Calculated properties

## baddeleyite (ZrO$_2$), pair made of C on the O site and Ti on the Zr site, ground-state structure at each charge state q
r2SCAN results
remark: not checked against measurements
defect relaxation volume in charge state +2 at E$_F$ = E$_{VBM}$: -3.6 Å^3
relaxation volume in charge state +2 with the Fermi level at the conduction band minimum: -3.4 Å^3
linear strain dependence of the formation energy under in-plane biaxial tension on (001), defect charge +2, Fermi level pinned at the valence band edge: 72 meV/%
strain sensitivity of the charged-state formation energy at the VBM, q = +2, uniaxial tensile stress along [100], signed per unit tensile strain: 12 meV/%

## Ge(100)-(2×1):H, one H per surface dimer atom, reaction Ge-H* + TiCl4 → Ge-Cl* + TiHCl3 (ligand's swap with surface hydrogen), 1.28 nm² surface cell
transition-state theory on r2SCAN+rVV10 results
remark: not checked against measurements; the products lie above the transition state
common logarithm of the rate constant in s⁻¹ for the adsorbed reactant to cross the barrier at 300 °C: 2.4
common logarithm of the rate constant in s⁻¹ for the adsorbed reactant to cross the barrier at 400 °C: 3.9

## diamond (C), pair made of Ge on a lattice site and N on a lattice site, charge 0, spin 1/2, about Cs symmetry, nucleus: C with 4 C at 1.54 to 1.55 Å, 2.52 Å from the atom with the most spin, mean of 2 alike
HSE06 results
smallest-magnitude principal component of the carbon-13 HFC tensor: 10.6 MHz
middle principal component of the carbon-13 HFC tensor (ordered by magnitude): 11.1 MHz
¹³C hyperfine principal value A$_{zz}$ (largest in magnitude): 14.5 MHz
core polarisation term of the ¹³C isotropic HFCC: -0.75 MHz

## ZnInGaO$_4$ (space group R3m), Sb on the Zn site, ordered model, q = +2, 1 unpaired electron(s), no phonon–free-carrier scattering, 1×10²⁰ cm⁻³ defects, direction-averaged
PBEsol (partly with r2SCAN force constants) + T-matrix and Boltzmann transport results
remark: the same calculation in r2SCAN missed its lab check on dopants that give free carriers; leaves out scattering by the defect's spin or reorientation; the real, disordered material conducts heat much less well
phonon thermal conductivity at room temperature with the defect's mass mismatch but unchanged force constants: 20.4 W/mK

## amorphous In-Ga oxide (In:Ga = 1:2), Ga atom (bonded to 5 O; 2.23 Å from the defect) at an O vacancy (charge +2; the missing O was bonded to 1 In and 2 Ga; nearest metals Ga at 2.1 Å, Ga at 2.2 Å, In at 2.9 Å, In at 3.3 Å and Ga at 3.4 Å)
LAK on r2SCAN geometries results
remark: such values missed their lab check; a learned potential made the glass
⁷¹Ga QCC (C_Q): 10.7 MHz

## cleavage of the Al–O bond by H$_2$O$_2$ (O–O bond retained) in water for the Al(OH)$_2$(H$_2$O)-OAl(OH)$_2$(H$_2$O) cluster model of Al$_2$O$_3$, 3 added explicit waters, c(etchant) = 1 mol/L, via initial addition of the new group to the metal
r2SCAN-D4/SMD//B3LYP-D4 results
remark: this method missed its lab check; the metal has fewer neighbors than in many solids, so may react far more easily than its film; the metal may hold too few waters; ωB97M-V's barriers on metals are below measured ones; forms with a further bridge, which can be much lower, were left out
ΔG‡(25 °C, largest rise from reactants or any earlier minimum): 43.8 kJ/mol
decadic logarithm of the Eyring–Polanyi rate per bond in s⁻¹ at 25 °C with etchant at 1 mol dm⁻³: 5.1

## reaction RhCp(CO)2* → Rh(cyclo[CCHCHCHCH])(CO)2* + H* on Rh(211) precovered with 7.9 NH per nm², surface cell area 1.78 nm²
RPBE//rev-vdW-DF2 results
remark: the barrier may be too low, as DFT didn't follow the whole path; DFT didn't follow the whole path; the saddle is mainly another motion than the bond's breaking
E$_{TS}$ − E(gas-phase reactant): 0.55 eV

## all-amorphous Al$_2$O$_3$-on-InGaZnO$_4$ stack, In atom (bonded to 5 O at 2.11 to 2.47 Å and 1 N at 2.17 Å; bonded to the added N; 0.6 Å into the amorphous Al2O3 from the interface) at an O vacancy with added N (charge +4; spin moment 1 μB; 1.5 Å into the amorphous Al2O3 from the interface) in a stack
PBEsol ΔSCF on HSE06 geometries results
remark: atoms' shifts narrowly missed their lab check; one small model of the interface; the mean of any spin-split line; includes a wider rearrangement of the stack; an unsure alignment; atoms move off their sites; the band offset between the layers probably has the wrong sign
In 3d chemical shift from the average binding energy in the bulk-like region of the amorphous InGaZnO$_4$ in the absence of the defect: 0.65 eV

## reaction Ni(iPr-dad)* → Ni* + iPr-dad* on Ni/Si-terminated NiSi(111), iPr-dad: 1,4-diisopropyl-1,4-diazabutadiene
harmonic transition-state theory on optB88-vdW//rev-vdW-DF2 results
remark: the same calculation in rev-vdW-DF2 missed its lab check on barriers; the surface itself rearranges; the saddle has no imaginary mode on a rigid slab
log10 of the backward rate constant in site⁻¹ s⁻¹ at 300 °C and unit coverages: 0.9

## α-cristobalite SiO$_2$(101) with 4.9 × 10¹⁴ F atoms per cm², ligand transfer F* + HBr → Br* + HF, which hands Br to a top Si atom (originally bonded to 3 O and 1 F), 1.63 nm² surface cell
r2SCAN+rVV10 results
Bader charge of the reacting Si atom at the transition state: 3.27 e
Bader charge of the reacting F atom at the transition state: -0.79 e
Bader charge of the reacting H atom at the transition state: 0.58 e
Bader charge of the reacting Br atom at the transition state: -0.54 e

## Ta$_2$C (space group P$\bar{3}$m1), dissolved La, rich limits from the elemental reference phases or the onset of spontaneous vacancy formation, neglecting secondary compound phases
r2SCAN results
remark: this method missed its lab check
equilibrium activation energy Q for diffusion via Ta vacancies in the Ta-rich limit, measured from its lowest-energy site: 7.52 eV
C-rich equilibrium activation enthalpy of diffusion via V_Ta, with its most stable site as the zero of energy: 6.42 eV

## Ti adatom on a freestanding TiS$_3$ monolayer
dielectric-dependent range-separated hybrid r2SCAN results
remark: depends on the cell's size; the same atoms are lower as another defect; such values missed their lab check
(0/+1) thermodynamic transition level above the valence band edge: 0.76 eV
(0/+1) thermodynamic transition level below the conduction band edge: 0.74 eV
defect level ε(+1/0) with respect to the vacuum level: -5.27 eV